Crystal; Case; Functional; Remark; Result
substitutional Cl at the O site in low-density amorphous InGaZnO4 (ρ = 5.53 g/cm³); mean over sites; HISS; "a learned potential made the glass; not checked against measurements; the sites that gave a value needn't be typical"; "energy change on filling the oxygen vacancy from ½Cl2 (charge 0 before and +1 after, Fermi level at the conduction band edge, negative if favourable) -1.66 eV; energy change on filling the oxygen vacancy from ½Cl2 (charge +2 before and +1 after, Fermi level at the conduction band edge, negative if favourable) -2.52 eV"
F on O's site in amorphous In-Ga-Zn oxide (In:Ga:Zn = 2:1:2); at an O site originally bonded to Zn at 1.88 Å, Ga at 2.07 Å, In at 2.16 Å, In at 2.34 Å; HISS; "a learned potential made the glass; not checked against measurements; one site in one model"; "energy change on filling the oxygen vacancy from ½F2 (charge 0 before and +1 after, Fermi level at the conduction band edge, negative if favourable) -4.90 eV; energy change on filling the oxygen vacancy from ½F2 (charge +2 before and +1 after, Fermi level at the conduction band edge, negative if favourable) -4.58 eV"
N-for-O substitution in amorphous In-Zn oxide with 1 In to every 1 Zn; at an O site originally bonded to Zn at 1.95 Å, In at 2.05 Å, In at 2.11 Å; DD-PBE0; "a learned potential made the glass; not checked against measurements, and a related check on crystals missed; one site in one model"; "energy change on filling the oxygen vacancy from ½N2 (charge 0 before and -1 after, Fermi level at the conduction band edge, negative if favourable) 0.70 eV; energy change on filling the oxygen vacancy from ½N2 (charge +2 before and -1 after, Fermi level at the conduction band edge, negative if favourable) 0.16 eV"
N-for-O substitution in amorphous Ga-Zn oxide with 1 Ga to every 1 Zn; at an O site originally bonded to Ga at 1.89 Å, Zn at 1.94 Å, Zn at 1.97 Å, Zn at 2.05 Å; DD-PBE0; "a learned potential made the glass; not checked against measurements, and a related check on crystals missed; one site in one model"; "energy change on filling the oxygen vacancy from ½N2 (charge 0 before and -1 after, Fermi level at the conduction band edge, negative if favourable) -1.20 eV; energy change on filling the oxygen vacancy from ½N2 (charge +2 before and -1 after, Fermi level at the conduction band edge, negative if favourable) -4.13 eV"
nitrogen-on-oxygen substitutional defect in Ga2O3 (amorphous); at an O site originally bonded to Ga at 1.82 Å, Ga at 1.84 Å, Ga at 1.89 Å; HSE06 (relaxed in HSE06); "a learned potential made the glass; not checked against measurements, and a related check on crystals missed; one site in one model"; "energy change on filling the oxygen vacancy from ½N2 (charge 0 before and -1 after, Fermi level at the conduction band edge, negative if favourable) -0.87 eV; energy change on filling the oxygen vacancy from ½N2 (charge +2 before and -1 after, Fermi level at the conduction band edge, negative if favourable) -2.19 eV"
substitutional Cl at the O site in a-InGaZnO with In:Ga:Zn = 3:2:1; at an O site originally bonded to Ga at 1.84 Å, In at 2.08 Å, In at 2.11 Å; HSE06; "a learned potential made the glass; not checked against measurements; one site in one model"; "energy change on filling the oxygen vacancy from ½Cl2 (charge 0 before and +1 after, Fermi level at the conduction band edge, negative if favourable) -1.60 eV; energy change on filling the oxygen vacancy from ½Cl2 (charge +2 before and +1 after, Fermi level at the conduction band edge, negative if favourable) -0.97 eV"
Cl on O's site in amorphous In-Zn oxide (In:Zn = 5:1); at an O site originally bonded to Zn at 2.04 Å, In at 2.27 Å, In at 2.32 Å, In at 2.43 Å, In at 2.53 Å; HISS; "a learned potential made the glass; not checked against measurements; one site in one model"; energy change on filling the oxygen vacancy from ½Cl2 (charge +2 before and +1 after, Fermi level at the conduction band edge, negative if favourable) -2.13 eV
N on O's site in amorphous In2O3; at an O site originally bonded to In at 2.15 Å, In at 2.17 Å, In at 2.20 Å, In at 2.33 Å; HISS; "a learned potential made the glass; not checked against measurements, and a related check on crystals missed; one site in one model"; "energy change on filling the oxygen vacancy from ½N2 (charge 0 before and -1 after, Fermi level at the conduction band edge, negative if favourable) 0.49 eV; energy change on filling the oxygen vacancy from ½N2 (charge +2 before and -1 after, Fermi level at the conduction band edge, negative if favourable) 0.31 eV"
Cl-for-O substitution in amorphous In-Ga oxide with 3 In to every 1 Ga; at an O site originally bonded to Ga at 1.89 Å, Ga at 1.98 Å, In at 2.15 Å, In at 2.45 Å; HISS; "a learned potential made the glass; not checked against measurements; one site in one model"; "energy change on filling the oxygen vacancy from ½Cl2 (charge 0 before and +1 after, Fermi level at the conduction band edge, negative if favourable) -1.82 eV; energy change on filling the oxygen vacancy from ½Cl2 (charge +2 before and +1 after, Fermi level at the conduction band edge, negative if favourable) -0.82 eV"
N on O's site in amorphous In-Ga oxide (In:Ga = 1:2); at an O site originally bonded to Ga at 1.88 Å, Ga at 1.91 Å, Ga at 1.95 Å; HISS; "a learned potential made the glass; not checked against measurements, and a related check on crystals missed; one site in one model"; "energy change on filling the oxygen vacancy from ½N2 (charge 0 before and -1 after, Fermi level at the conduction band edge, negative if favourable) -1.70 eV; energy change on filling the oxygen vacancy from ½N2 (charge +2 before and -1 after, Fermi level at the conduction band edge, negative if favourable) -2.36 eV"
substitutional F at the O site in a-InGaZnO with In:Ga:Zn = 2:1:1; at an O site originally bonded to Ga at 1.86 Å, Ga at 1.90 Å, In at 2.05 Å; r²SCAN; "a learned potential made the glass; not checked against measurements; one site in one model"; "energy change on filling the oxygen vacancy from ½F2 (charge 0 before and +1 after, Fermi level at the conduction band edge, negative if favourable) -4.74 eV; energy change on filling the oxygen vacancy from ½F2 (charge +2 before and +1 after, Fermi level at the conduction band edge, negative if favourable) -4.20 eV"
substitutional Cl at the O site in a-InGaZnO with In:Ga:Zn = 1:4:1; at an O site originally bonded to Ga at 1.91 Å, Zn at 1.92 Å, In at 2.44 Å; HSE06 (relaxed in HSE06); "a learned potential made the glass; not checked against measurements; one site in one model"; "energy change on filling the oxygen vacancy from ½Cl2 (charge 0 before and +1 after, Fermi level at the conduction band edge, negative if favourable) -2.30 eV; energy change on filling the oxygen vacancy from ½Cl2 (charge +2 before and +1 after, Fermi level at the conduction band edge, negative if favourable) -2.14 eV"
Cl on O's site in amorphous In-Ga-Zn oxide (In:Ga:Zn = 3:1:1); at an O site originally bonded to Ga at 1.85 Å, Ga at 1.95 Å, In at 2.16 Å; HISS; "a learned potential made the glass; not checked against measurements; one site in one model"; "energy change on filling the oxygen vacancy from ½Cl2 (charge 0 before and +1 after, Fermi level at the conduction band edge, negative if favourable) -2.94 eV; energy change on filling the oxygen vacancy from ½Cl2 (charge +2 before and +1 after, Fermi level at the conduction band edge, negative if favourable) -0.89 eV"
Cl-for-O substitution in amorphous Ga-Zn oxide with 1 Ga to every 5 Zn; at an O site originally bonded to Ga at 1.82 Å, Zn at 1.94 Å, Zn at 2.07 Å, Zn at 2.11 Å; r²SCAN; "a learned potential made the glass; not checked against measurements; one site in one model"; "energy change on filling the oxygen vacancy from ½Cl2 (charge 0 before and +1 after, Fermi level at the conduction band edge, negative if favourable) -1.44 eV; energy change on filling the oxygen vacancy from ½Cl2 (charge +2 before and +1 after, Fermi level at the conduction band edge, negative if favourable) -1.70 eV"
F-for-O substitution in amorphous In-Zn oxide with 2 In to every 1 Zn; at an O site originally bonded to In at 2.04 Å, In at 2.05 Å, In at 2.11 Å; r²SCAN; "a learned potential made the glass; not checked against measurements; one site in one model"; "energy change on filling the oxygen vacancy from ½F2 (charge 0 before and +1 after, Fermi level at the conduction band edge, negative if favourable) -4.46 eV; energy change on filling the oxygen vacancy from ½F2 (charge +2 before and +1 after, Fermi level at the conduction band edge, negative if favourable) -3.91 eV"
F on O's site in amorphous Ga-Zn oxide (Ga:Zn = 5:1); at an O site originally bonded to Ga at 1.81 Å, Ga at 1.84 Å, Zn at 2.08 Å; HSE06 (relaxed in HSE06); "a learned potential made the glass; not checked against measurements; one site in one model"; "energy change on filling the oxygen vacancy from ½F2 (charge 0 before and +1 after, Fermi level at the conduction band edge, negative if favourable) -3.19 eV; energy change on filling the oxygen vacancy from ½F2 (charge +2 before and +1 after, Fermi level at the conduction band edge, negative if favourable) -4.61 eV"